Relaxed structures from a DFT study of Si on S's site in free-standing monolayer 1T-ZrS2

They can include metastable forms and reference structures, such as a clean host or a free molecule. Learned potentials proposed many of the starting structures, and made any amorphous part.

A slab (S71SiZr36, charge +1, net moment 1 μB), relaxed in r2SCAN+rVV10:
108
Lattice="22.0701 0 0 -11.035 19.1132 0 0 0 19" pbc="T T F"
S 20.258 0.93 7.734
S 0.128 4.289 7.734
S 18.12 4.404 7.702
S 1.826 1.069 7.966
S 16.52 1.065 8.002
S 3.845 4.335 7.975
S -1.859 7.459 8.003
S 1.935 7.477 8.045
S 11.042 16.801 7.976
S 7.366 16.884 8.045
S 5.553 1.086 8.12
S 14.613 4.306 8.106
S 16.451 7.49 8.107
S 0.009 10.63 8.116
S -7.36 16.946 8.12
S 3.673 16.975 8.115
S 9.2 1.089 8.19
S 12.851 1.09 8.152
S 7.382 4.281 8.221
S 11.017 4.282 8.228
S 5.566 7.451 8.22
S -3.714 10.625 8.153
S 3.717 10.617 8.188
S 14.674 10.617 8.229
S -5.539 13.786 8.191
S -1.849 13.805 8.164
S 1.848 13.798 8.164
S 5.538 13.771 8.188
S 9.204 13.753 8.22
S 12.858 13.765 8.222
S -3.678 16.989 8.153
S -0.006 16.997 8.163
S 9.196 7.449 8.29
S 12.828 7.459 8.253
S 7.379 10.606 8.256
S 11.021 10.609 8.29
Zr 20.099 3.261 8.623
Zr 2.029 3.305 9.143
Zr 11.026 18.889 9.143
Zr 0.049 6.404 9.293
Zr 7.353 19.054 9.293
Zr 16.501 3.239 9.367
Zr 18.32 6.388 9.368
Zr 3.676 0.001 9.47
Zr 14.706 0.01 9.527
Zr -1.851 9.557 9.528
Zr 11.034 -0.001 9.608
Zr 5.585 3.172 9.621
Zr 12.866 3.188 9.639
Zr 3.719 6.438 9.606
Zr 14.676 6.392 9.633
Zr 1.831 9.585 9.564
Zr 16.546 9.562 9.64
Zr -3.679 12.743 9.609
Zr -0.008 12.747 9.587
Zr 3.671 12.746 9.617
Zr -9.151 15.875 9.622
Zr -5.507 15.929 9.591
Zr -1.836 15.926 9.611
Zr 1.831 15.932 9.587
Zr 5.489 15.92 9.564
Zr 9.158 15.858 9.606
Zr -3.675 19.103 9.59
Zr 9.218 3.19 9.663
Zr 7.37 6.378 9.718
Zr 11.025 6.378 9.727
Zr 5.53 9.574 9.685
Zr 12.863 9.561 9.727
Zr 7.347 12.722 9.685
Zr 11.035 12.727 9.718
Zr 14.721 12.72 9.664
Zr 9.199 9.555 9.757
S 18.631 2.236 10.604
S -1.817 5.045 10.605
S 3.523 2.178 10.844
S 1.742 5.184 10.789
S -9.32 18.159 10.844
S 9.255 18.197 10.789
S 16.633 5.263 10.906
S -0.016 8.368 10.896
S 5.619 18.128 10.895
S 14.815 2.148 10.951
S -3.649 8.395 10.952
S -1.833 11.633 11.013
S 1.821 11.659 11.036
S -3.686 14.871 11.045
S 0.007 14.862 11.043
S 3.688 14.892 11.035
S -5.585 18.09 10.989
S -1.847 18.056 11.044
S 1.883 18.07 11.012
S 7.324 2.106 11.079
S 11.05 2.108 11.082
S 5.458 5.29 11.068
S 9.186 5.288 11.147
S 12.91 5.293 11.106
S 3.624 8.472 11.068
S 14.745 8.471 11.107
S -5.497 11.675 11.082
S 5.487 11.698 11.108
S 12.887 11.699 11.147
S -7.358 14.903 11.08
S 7.349 14.924 11.068
S 11.022 14.927 11.068
S 7.324 8.494 11.161
S 11.039 8.492 11.189
S 9.18 11.708 11.161
Si -1.355 2.905 11.298

A slab (S71SiZr36, charge +1, net moment 1 μB), relaxed in r2SCAN+rVV10:
108
Lattice="22.0701 0 0 -11.035 19.1132 0 0 0 19" pbc="T T F"
S 20.15 1.022 7.632
S 1.843 1.133 7.846
S 11.008 16.837 7.849
S 16.446 1.095 7.892
S 0.057 4.218 7.854
S 18.241 4.306 7.856
S 3.869 4.361 7.914
S 7.327 16.89 7.889
S 5.56 1.112 8.03
S -1.862 7.436 7.998
S 1.898 7.449 8.03
S -7.367 16.974 7.996
S 3.643 16.974 8.014
S 9.203 1.101 8.098
S 12.837 1.101 8.079
S 7.401 4.291 8.139
S 14.664 4.283 8.083
S 16.518 7.436 8.107
S 5.574 7.455 8.138
S -3.706 10.612 8.084
S -0.001 10.619 8.056
S 3.712 10.61 8.096
S 9.198 13.749 8.079
S -5.54 13.79 8.083
S -1.853 13.8 8.079
S 1.833 13.789 8.065
S 5.529 13.758 8.075
S 12.856 13.779 8.104
S -3.682 16.994 8.057
S -0.019 16.999 8.067
S 11.041 4.286 8.171
S 12.865 7.441 8.192
S 9.221 7.451 8.214
S 7.389 10.61 8.168
S 11.034 10.612 8.191
S 14.685 10.606 8.151
Zr 10.999 19.021 8.946
Zr 20.126 3.206 8.956
Zr 2.093 3.334 9.113
Zr 7.289 19.079 9.108
Zr 3.678 0.006 9.365
Zr 16.492 3.197 9.397
Zr 0.002 6.373 9.369
Zr 5.485 15.917 9.438
Zr 9.172 15.879 9.389
Zr 3.65 19.097 9.441
Zr 5.622 3.187 9.549
Zr -3.684 6.382 9.48
Zr 3.728 6.466 9.548
Zr -1.839 9.554 9.477
Zr 1.831 9.57 9.483
Zr -3.684 12.743 9.527
Zr -0.011 12.743 9.514
Zr 3.665 12.745 9.52
Zr -9.193 15.923 9.477
Zr -5.523 15.935 9.478
Zr -1.846 15.923 9.515
Zr 1.822 15.922 9.488
Zr -3.673 19.105 9.485
Zr -0.008 19.106 9.523
Zr 9.237 3.194 9.589
Zr 12.872 3.178 9.588
Zr 7.385 6.391 9.641
Zr 14.71 6.384 9.609
Zr -5.52 9.56 9.557
Zr 5.541 9.594 9.587
Zr 12.874 9.561 9.641
Zr -7.358 12.744 9.555
Zr 11.04 12.739 9.606
Zr 7.346 12.751 9.585
Zr 11.045 6.381 9.662
Zr 9.205 9.567 9.661
S 18.567 2.051 10.717
S -1.794 5.084 10.693
S -9.373 18.21 10.687
S 9.222 18.243 10.71
S 3.558 2.167 10.778
S 1.815 5.187 10.779
S 5.609 18.107 10.771
S 14.779 2.093 10.915
S 16.617 5.226 10.93
S -3.649 8.439 10.943
S -0.007 8.411 10.885
S -1.843 11.651 10.948
S 1.824 11.665 10.948
S -7.395 14.926 10.941
S -3.709 14.883 10.948
S -0.008 14.865 10.946
S 3.687 14.894 10.931
S 7.36 14.945 10.91
S 10.991 14.972 10.924
S 1.864 18.05 10.933
S -5.598 18.094 10.885
S 7.338 2.096 10.992
S 11.044 2.095 11.018
S 5.488 5.296 10.993
S 3.642 8.498 10.99
S 14.747 8.488 11.047
S -5.513 11.687 10.987
S 5.494 11.708 11.016
S 12.882 11.72 11.046
S -1.864 18.051 10.95
S 9.198 5.291 11.076
S 12.908 5.284 11.054
S 7.338 8.513 11.074
S 11.046 8.506 11.096
S 9.187 11.729 11.051
Si 20.64 1.296 11.368

A slab (S71SiZr36, charge +2), relaxed in HSE06:
108
Lattice="22.0655 0 0 -11.0328 19.1093 0 0 0 19" pbc="T T F"
S 20.125 1.15 7.712
S 1.951 1.151 7.729
S 11.037 16.654 7.724
S 0.006 4.235 7.95
S 16.453 1.131 8.043
S 3.86 4.357 8.005
S 18.21 4.359 7.977
S -7.344 16.948 8.027
S 7.348 16.943 8.006
S 5.612 1.133 8.076
S -1.885 7.455 8.13
S 1.893 7.453 8.141
S 3.661 16.983 8.133
S 9.21 1.107 8.228
S 12.846 1.106 8.212
S -3.713 10.607 8.224
S 0.002 10.62 8.183
S 3.715 10.602 8.229
S 9.2 13.667 8.155
S 12.867 13.67 8.159
S -5.537 13.762 8.196
S -1.845 13.791 8.197
S 1.844 13.788 8.192
S 5.537 13.755 8.186
S -3.665 16.988 8.154
S -0.004 16.998 8.19
S 7.399 4.287 8.279
S 11.026 4.284 8.324
S 14.66 4.288 8.252
S 5.57 7.435 8.281
S 16.496 7.44 8.26
S 7.386 10.575 8.301
S 11.03 10.557 8.329
S 14.678 10.58 8.296
S 9.21 7.425 8.372
S 12.847 7.428 8.362
Zr 11.035 18.96 8.611
Zr 2.042 3.292 9.121
Zr 20.025 3.293 9.1
Zr 3.728 0.03 9.288
Zr 18.337 0.03 9.259
Zr 9.22 15.853 9.375
Zr 12.845 15.853 9.385
Zr 0 6.368 9.454
Zr 5.523 15.916 9.531
Zr 5.592 3.188 9.641
Zr 16.473 3.188 9.605
Zr -3.698 6.434 9.629
Zr -1.83 9.564 9.601
Zr 1.831 9.564 9.607
Zr -3.677 12.74 9.637
Zr 0.001 12.744 9.632
Zr 3.677 12.74 9.632
Zr -5.523 15.916 9.553
Zr -1.839 15.916 9.61
Zr 1.84 15.916 9.599
Zr -3.66 19.087 9.587
Zr 0 19.1 9.635
Zr 3.66 19.086 9.559
Zr 9.215 3.185 9.733
Zr 12.851 3.185 9.715
Zr 3.697 6.434 9.653
Zr 5.53 9.572 9.711
Zr 16.535 9.572 9.698
Zr -7.353 12.735 9.688
Zr 7.352 12.735 9.683
Zr 11.032 12.696 9.691
Zr 7.366 6.379 9.786
Zr 11.033 6.374 9.829
Zr 14.699 6.378 9.761
Zr 9.193 9.545 9.802
Zr 12.871 9.544 9.796
S -9.419 18.206 10.586
S 9.41 18.208 10.574
S 3.501 2.104 10.78
S 18.559 2.104 10.752
S -1.805 5.132 10.813
S 1.797 5.135 10.828
S 11.029 14.976 10.926
S -5.642 18.106 10.9
S 5.642 18.109 10.872
S -0.002 8.404 10.983
S -7.43 14.948 10.965
S -3.715 14.896 11.03
S 0.004 14.873 11.046
S 3.719 14.9 11.017
S 7.426 14.953 10.952
S -1.865 18.044 11.047
S 1.876 18.046 11.033
S 7.304 2.082 11.087
S 11.039 2.084 11.133
S 14.768 2.082 11.058
S 5.453 5.26 11.102
S 16.612 5.256 11.073
S -3.637 8.468 11.08
S 3.634 8.474 11.095
S -5.504 11.698 11.11
S -1.835 11.664 11.055
S 1.836 11.668 11.056
S 5.504 11.705 11.111
S 9.176 5.273 11.213
S 12.898 5.271 11.198
S 7.322 8.499 11.203
S 11.035 8.499 11.244
S 14.745 8.492 11.188
S 9.193 11.728 11.156
S 12.871 11.724 11.156
Si -0.007 0.571 11.288

A slab (S71SiZr36, charge +1, net moment 1 μB), relaxed in HSE06:
108
Lattice="22.0655 0 0 -11.0328 19.1093 0 0 0 19" pbc="T T F"
S 20.255 0.923 7.741
S 0.132 4.289 7.737
S 18.113 4.405 7.702
S 1.824 1.068 7.971
S 16.519 1.062 8.008
S 3.855 4.342 7.975
S -1.856 7.457 8.006
S 11.038 16.786 7.984
S 5.554 1.085 8.125
S 14.604 4.309 8.106
S 1.939 7.479 8.054
S 16.442 7.493 8.107
S 0.012 10.628 8.129
S -7.358 16.94 8.129
S 7.365 16.874 8.061
S 3.675 16.969 8.131
S 9.2 1.088 8.197
S 12.849 1.087 8.16
S 7.384 4.284 8.229
S 11.013 4.285 8.234
S 5.569 7.455 8.234
S -3.712 10.624 8.161
S 3.72 10.616 8.207
S 14.667 10.616 8.239
S 9.201 13.746 8.242
S -5.538 13.782 8.202
S -1.846 13.801 8.177
S 1.851 13.794 8.182
S 5.539 13.766 8.211
S 12.853 13.759 8.237
S -3.675 16.983 8.162
S -0.004 16.991 8.176
S 9.194 7.452 8.306
S 12.822 7.461 8.261
S 7.378 10.605 8.277
S 11.016 10.609 8.309
Zr 20.096 3.259 8.625
Zr 2.041 3.31 9.13
Zr 11.025 18.873 9.138
Zr 0.054 6.4 9.288
Zr 7.355 19.048 9.293
Zr 16.494 3.244 9.354
Zr 18.31 6.388 9.354
Zr 3.677 0.001 9.466
Zr 14.705 0.01 9.53
Zr -1.85 9.554 9.528
Zr 11.032 -0.001 9.609
Zr 5.589 3.173 9.617
Zr 12.86 3.189 9.635
Zr 3.725 6.441 9.607
Zr 14.669 6.394 9.629
Zr 1.833 9.583 9.571
Zr 16.54 9.563 9.637
Zr -3.677 12.74 9.612
Zr -0.006 12.743 9.595
Zr 3.672 12.743 9.631
Zr 9.156 15.849 9.617
Zr -9.147 15.868 9.625
Zr -5.505 15.925 9.592
Zr -1.835 15.922 9.616
Zr 1.832 15.928 9.595
Zr 5.489 15.916 9.576
Zr -3.672 19.099 9.589
Zr 9.217 3.19 9.663
Zr 7.37 6.378 9.725
Zr 11.022 6.379 9.731
Zr 5.532 9.574 9.7
Zr 12.858 9.56 9.734
Zr 7.347 12.717 9.704
Zr 11.033 12.723 9.732
Zr 14.717 12.717 9.67
Zr 9.197 9.553 9.772
S 18.619 2.242 10.586
S -1.825 5.048 10.585
S 3.525 2.18 10.828
S 1.745 5.179 10.775
S -9.317 18.154 10.833
S 9.258 18.196 10.782
S 14.813 2.153 10.937
S 16.629 5.262 10.889
S -3.651 8.389 10.937
S -0.016 8.361 10.888
S 5.621 18.128 10.892
S -1.834 11.627 11.009
S 1.82 11.654 11.038
S -3.686 14.867 11.04
S 0.006 14.859 11.042
S 3.687 14.89 11.04
S -5.584 18.088 10.98
S -1.847 18.053 11.038
S 1.884 18.069 11.009
S 7.324 2.105 11.071
S 11.049 2.109 11.073
S 5.458 5.286 11.062
S 9.186 5.284 11.143
S 12.91 5.291 11.098
S 3.623 8.467 11.07
S 14.745 8.467 11.1
S -5.494 11.67 11.078
S 5.485 11.695 11.118
S 12.888 11.695 11.149
S -7.354 14.9 11.077
S 7.349 14.922 11.077
S 11.023 14.925 11.071
S 7.324 8.489 11.167
S 11.04 8.488 11.193
S 9.181 11.705 11.171
Si -1.367 2.911 11.298

A slab (S71SiZr36, charge +1, net moment 1 μB), relaxed in HSE06:
108
Lattice="22.0655 0 0 -11.0328 19.1093 0 0 0 19" pbc="T T F"
S -0.001 4.341 7.633
S 1.778 1.032 7.86
S 20.287 1.032 7.859
S 3.796 4.347 7.855
S 18.27 4.347 7.856
S -1.91 7.506 7.885
S 1.91 7.506 7.884
S 11.033 16.768 7.911
S 5.523 1.083 8
S 16.542 1.083 8
S 0 10.655 8.009
S -7.376 16.935 8.029
S 7.376 16.935 8.029
S 9.196 1.089 8.082
S 12.869 1.09 8.082
S 7.367 4.276 8.099
S 11.033 4.278 8.14
S 14.699 4.276 8.1
S 5.564 7.458 8.071
S 16.502 7.458 8.072
S -3.725 10.63 8.067
S 3.725 10.63 8.067
S 9.206 13.749 8.13
S 12.86 13.749 8.131
S -5.543 13.782 8.089
S -1.851 13.818 8.059
S 1.851 13.818 8.059
S 5.543 13.782 8.088
S -3.681 16.994 8.053
S 0 17.005 8.075
S 3.681 16.994 8.053
S 9.199 7.437 8.179
S 12.867 7.437 8.18
S 7.381 10.596 8.156
S 11.033 10.591 8.2
S 14.685 10.596 8.157
Zr 1.894 3.276 8.959
Zr 20.171 3.275 8.96
Zr 0.001 6.443 9.116
Zr 11.033 18.813 9.106
Zr 3.671 0.006 9.365
Zr 18.395 0.005 9.364
Zr -3.702 6.418 9.376
Zr 3.703 6.418 9.375
Zr -1.834 9.582 9.428
Zr 1.834 9.582 9.428
Zr 7.345 0.005 9.472
Zr 11.033 0.006 9.516
Zr 14.72 0.005 9.471
Zr 5.519 3.192 9.472
Zr 9.193 3.188 9.539
Zr 12.873 3.188 9.539
Zr 16.547 3.192 9.472
Zr -3.667 12.747 9.504
Zr 3.667 12.748 9.503
Zr 0 12.753 9.475
Zr -9.137 15.835 9.536
Zr 9.137 15.835 9.536
Zr -5.503 15.927 9.47
Zr -1.836 15.932 9.503
Zr 1.835 15.932 9.503
Zr 5.502 15.927 9.47
Zr 7.358 6.37 9.589
Zr 11.033 6.371 9.619
Zr 14.708 6.37 9.589
Zr 9.191 9.544 9.637
Zr 12.874 9.545 9.637
Zr -5.5 9.558 9.567
Zr 5.501 9.559 9.567
Zr -7.333 12.7 9.567
Zr 7.333 12.7 9.567
Zr 11.033 12.708 9.622
S 3.46 2.201 10.681
S 18.606 2.201 10.681
S -1.687 5.201 10.712
S 1.686 5.2 10.712
S 0 8.399 10.76
S -9.292 18.127 10.765
S 9.292 18.127 10.764
S 7.291 2.131 10.924
S 14.775 2.131 10.924
S 5.406 5.303 10.908
S 16.659 5.302 10.908
S -3.616 8.457 10.893
S 3.616 8.456 10.892
S -1.823 11.662 10.911
S 1.823 11.662 10.91
S -3.686 14.885 10.927
S 0 14.872 10.926
S 3.687 14.885 10.927
S -5.589 18.096 10.869
S -1.866 18.068 10.928
S 1.865 18.067 10.927
S 5.589 18.096 10.868
S 11.033 2.122 10.964
S 9.168 5.287 11.017
S 12.898 5.287 11.017
S 7.313 8.479 11.025
S 14.752 8.479 11.025
S -5.484 11.687 10.99
S 5.484 11.687 10.99
S 9.172 11.686 11.045
S 12.893 11.686 11.045
S -7.336 14.891 10.969
S 7.336 14.891 10.969
S 11.033 14.893 10.971
S 11.033 8.48 11.065
Si -0.001 3.768 11.367

A slab (S71SiZr36), relaxed in HSE06:
108
Lattice="22.0655 0 0 -11.0328 19.1093 0 0 0 19" pbc="T T F"
S 18.125 4.393 7.681
S 20.262 0.925 7.763
S 0.133 4.278 7.752
S 1.822 1.068 7.992
S 16.53 1.054 7.999
S 3.844 4.33 7.956
S -1.845 7.45 7.979
S 1.929 7.471 8.028
S 11.04 16.8 7.964
S 7.365 16.89 8.046
S 5.546 1.078 8.117
S 12.852 1.078 8.125
S 14.613 4.297 8.061
S 16.452 7.487 8.052
S -3.705 10.627 8.107
S 0.014 10.626 8.079
S -1.845 13.807 8.133
S 1.851 13.799 8.138
S -7.357 16.952 8.117
S -3.679 16.988 8.133
S -0.004 16.993 8.141
S 3.679 16.972 8.097
S 9.196 1.08 8.168
S 7.378 4.274 8.19
S 11.012 4.273 8.173
S 5.562 7.449 8.186
S 9.188 7.446 8.235
S 12.826 7.456 8.19
S 3.713 10.617 8.157
S 7.371 10.609 8.202
S 11.016 10.615 8.235
S 14.673 10.622 8.164
S -5.534 13.793 8.159
S 5.535 13.775 8.165
S 9.2 13.756 8.193
S 12.856 13.769 8.189
Zr 20.096 3.259 8.648
Zr 2.047 3.312 9.151
Zr 11.026 18.864 9.16
Zr 16.492 3.242 9.335
Zr 0.054 6.402 9.289
Zr 18.31 6.391 9.322
Zr 7.355 19.047 9.31
Zr 3.676 0.001 9.479
Zr 14.704 0.012 9.508
Zr -1.852 9.555 9.486
Zr 1.836 9.584 9.533
Zr -0.006 12.743 9.55
Zr 11.033 0 9.578
Zr 5.594 3.175 9.599
Zr 9.218 3.192 9.624
Zr 12.858 3.191 9.589
Zr 3.727 6.447 9.578
Zr 14.668 6.394 9.569
Zr 5.534 9.575 9.643
Zr 16.537 9.563 9.574
Zr -3.677 12.74 9.564
Zr 3.673 12.742 9.583
Zr 7.346 12.714 9.649
Zr 14.717 12.715 9.617
Zr 9.151 15.842 9.59
Zr -9.147 15.861 9.601
Zr -5.506 15.924 9.571
Zr -1.834 15.922 9.583
Zr 1.833 15.928 9.561
Zr 5.49 15.912 9.551
Zr -3.672 19.1 9.575
Zr 7.371 6.38 9.67
Zr 11.022 6.382 9.662
Zr 9.197 9.553 9.695
Zr 12.856 9.558 9.658
Zr 11.032 12.72 9.673
S 18.603 2.25 10.602
S -1.839 5.067 10.591
S 3.54 2.182 10.839
S 1.754 5.196 10.776
S -9.311 18.136 10.843
S 9.253 18.177 10.791
S 14.803 2.158 10.92
S 16.613 5.276 10.853
S -3.659 8.398 10.903
S -0.019 8.376 10.865
S 5.609 18.121 10.886
S 11.051 2.112 11.037
S 5.471 5.299 11.033
S 12.906 5.3 11.042
S 3.629 8.476 11.042
S 14.739 8.471 11.036
S -1.836 11.63 10.965
S -5.495 11.666 11.025
S 1.82 11.658 10.997
S -3.682 14.858 11.009
S 0.006 14.855 11.013
S 3.683 14.882 11.007
S 11.022 14.903 11.039
S -5.575 18.08 10.975
S -1.841 18.051 11.015
S 1.879 18.067 10.982
S 7.332 2.112 11.058
S 9.191 5.294 11.09
S 7.33 8.494 11.107
S 11.04 8.49 11.129
S 5.484 11.693 11.066
S 9.182 11.697 11.11
S 12.886 11.686 11.087
S -7.354 14.885 11.055
S 7.347 14.909 11.055
Si -1.39 2.935 11.319

A slab (S71SiZr36, net moment 2 μB), relaxed in HSE06:
108
Lattice="22.0655 0 0 -11.0328 19.1093 0 0 0 19" pbc="T T F"
S 20.142 1.013 7.639
S 18.247 4.29 7.835
S 10.999 16.841 7.834
S 1.831 1.128 7.86
S 16.451 1.078 7.873
S 0.054 4.207 7.86
S 3.855 4.349 7.888
S 7.321 16.894 7.873
S 5.548 1.098 8.014
S 12.836 1.089 8.049
S 14.664 4.27 8.042
S -1.857 7.425 7.984
S 1.886 7.441 8.014
S -0.005 10.609 8.032
S 9.191 13.749 8.042
S 1.829 13.783 8.043
S 5.522 13.757 8.048
S -7.37 16.974 7.984
S -3.687 16.986 8.032
S -0.021 16.987 8.044
S 3.645 16.967 7.992
S 9.196 1.088 8.068
S 7.393 4.28 8.098
S 11.036 4.273 8.112
S 5.564 7.448 8.098
S 12.865 7.43 8.137
S 16.521 7.426 8.069
S -3.699 10.606 8.059
S 3.702 10.605 8.067
S 7.38 10.605 8.112
S 11.029 10.611 8.136
S 14.685 10.602 8.097
S -5.537 13.788 8.059
S -1.854 13.792 8.057
S 12.853 13.779 8.068
S 9.213 7.442 8.158
Zr 20.116 3.186 8.969
Zr 10.979 19.012 8.968
Zr 2.096 3.333 9.11
Zr 7.291 19.073 9.129
Zr 3.666 0.004 9.359
Zr 16.49 3.182 9.359
Zr -0.002 6.359 9.359
Zr 18.376 6.367 9.449
Zr 5.494 15.915 9.42
Zr 9.161 15.876 9.359
Zr 12.863 15.915 9.449
Zr 3.659 19.095 9.42
Zr 5.626 3.182 9.509
Zr 9.241 3.189 9.54
Zr 12.874 3.173 9.539
Zr 3.73 6.467 9.509
Zr -1.84 9.542 9.455
Zr 1.833 9.565 9.458
Zr 5.544 9.594 9.54
Zr 16.541 9.55 9.511
Zr -3.685 12.736 9.494
Zr -0.007 12.739 9.487
Zr 3.669 12.744 9.486
Zr 7.347 12.748 9.538
Zr 14.703 12.734 9.511
Zr -5.528 15.929 9.455
Zr -1.843 15.919 9.487
Zr 1.83 15.92 9.462
Zr -3.672 19.099 9.458
Zr -0.001 19.1 9.487
Zr 7.384 6.386 9.584
Zr 11.043 6.374 9.595
Zr 14.706 6.371 9.552
Zr 9.203 9.561 9.595
Zr 12.865 9.551 9.578
Zr 11.031 12.736 9.552
S 18.549 2.05 10.719
S -1.802 5.088 10.678
S -9.366 18.189 10.678
S 9.211 18.222 10.718
S 3.571 2.169 10.759
S 1.826 5.193 10.759
S 5.592 18.092 10.761
S 14.769 2.093 10.886
S 16.602 5.224 10.887
S 5.498 5.298 10.944
S -3.656 8.434 10.908
S -0.007 8.409 10.858
S -1.845 11.646 10.91
S -5.517 11.678 10.938
S 1.825 11.661 10.913
S -7.396 14.911 10.908
S -3.708 14.874 10.91
S -0.008 14.858 10.917
S 3.684 14.882 10.9
S 7.358 14.928 10.885
S 10.986 14.95 10.886
S -1.861 18.045 10.913
S 1.859 18.043 10.9
S -5.593 18.084 10.858
S 7.342 2.098 10.957
S 11.042 2.094 10.968
S 9.2 5.291 11.013
S 12.904 5.284 10.992
S 3.649 8.494 10.957
S 7.343 8.507 11.012
S 11.044 8.5 11.037
S 14.739 8.481 10.984
S 5.495 11.701 10.968
S 9.189 11.718 10.992
S 12.875 11.708 10.983
Si 20.633 1.295 11.361

A slab (S71SiZr36), relaxed in HSE06:
108
Lattice="22.0655 0 0 -11.0328 19.1093 0 0 0 19" pbc="T T F"
S 0.001 4.338 7.642
S 1.776 1.044 7.864
S 20.29 1.044 7.862
S 3.788 4.344 7.863
S 18.278 4.345 7.861
S -1.904 7.504 7.872
S 1.904 7.504 7.872
S 11.033 16.779 7.892
S 5.521 1.087 7.989
S 16.545 1.087 7.987
S 5.554 7.452 8.046
S 16.511 7.453 8.044
S -3.72 10.628 8.046
S 3.72 10.628 8.046
S 0 10.653 7.996
S -1.849 13.82 8.038
S 1.849 13.82 8.037
S -7.372 16.941 8.015
S 7.373 16.941 8.013
S -3.679 16.998 8.04
S 3.679 16.998 8.038
S 9.194 1.088 8.066
S 12.87 1.088 8.064
S 7.362 4.268 8.083
S 11.032 4.274 8.119
S 14.703 4.268 8.081
S 9.196 7.431 8.143
S 12.869 7.431 8.142
S 7.378 10.593 8.122
S 14.687 10.593 8.122
S -5.538 13.786 8.06
S 5.538 13.785 8.058
S 9.203 13.753 8.09
S 12.863 13.753 8.091
S 0 17.006 8.061
S 11.033 10.587 8.158
Zr -1.886 3.288 8.984
Zr 1.887 3.288 8.986
Zr 0 6.446 9.137
Zr 11.033 18.814 9.105
Zr 3.671 0.014 9.362
Zr 18.395 0.014 9.36
Zr -3.692 6.417 9.375
Zr 3.692 6.416 9.378
Zr -1.832 9.574 9.417
Zr 1.832 9.574 9.418
Zr 7.341 0.009 9.463
Zr 11.033 0.007 9.503
Zr 14.725 0.009 9.461
Zr 5.513 3.2 9.471
Zr 9.19 3.191 9.523
Zr 12.876 3.191 9.521
Zr 16.553 3.2 9.469
Zr -5.496 9.55 9.538
Zr 5.496 9.55 9.538
Zr -7.327 12.692 9.534
Zr -3.664 12.742 9.484
Zr 0 12.748 9.46
Zr 3.664 12.742 9.483
Zr 7.327 12.692 9.533
Zr -9.134 15.829 9.508
Zr 9.134 15.829 9.507
Zr -5.502 15.925 9.452
Zr -1.836 15.93 9.49
Zr 1.836 15.93 9.489
Zr 5.503 15.926 9.45
Zr 7.351 6.372 9.562
Zr 11.033 6.372 9.589
Zr 14.714 6.372 9.561
Zr 9.189 9.543 9.597
Zr 12.876 9.543 9.597
Zr 11.033 12.705 9.579
S 3.466 2.199 10.69
S 18.599 2.199 10.688
S -1.688 5.218 10.742
S 1.688 5.218 10.743
S 0 8.419 10.766
S -9.291 18.118 10.758
S 9.29 18.118 10.757
S 7.297 2.137 10.917
S 11.033 2.125 10.947
S 14.769 2.137 10.915
S 5.412 5.31 10.909
S 16.653 5.31 10.907
S -3.619 8.472 10.884
S 3.619 8.473 10.885
S -1.824 11.667 10.902
S 1.824 11.668 10.902
S -7.336 14.887 10.945
S -3.687 14.884 10.91
S 0 14.875 10.911
S 3.687 14.885 10.909
S 7.336 14.888 10.943
S 11.032 14.885 10.94
S -5.586 18.093 10.863
S -1.864 18.068 10.919
S 1.865 18.068 10.918
S 5.586 18.093 10.861
S 9.169 5.295 10.997
S 12.897 5.295 10.996
S 7.317 8.484 10.997
S 11.033 8.486 11.029
S 14.749 8.484 10.996
S -5.486 11.688 10.969
S 5.486 11.689 10.969
S 9.174 11.685 11.01
S 12.891 11.685 11.01
Si -0.001 3.772 11.358
